Compound, Space group, Theory, Density of states N(E) averaged over approximately EF ± 0.4 eV [states/eV per atom]
ZrSi2 (zirconium disilicide), C2/c, DFT-PBEsol, 0.272
Ni5Ta, Cmmm, DFT-r2SCAN, 0.871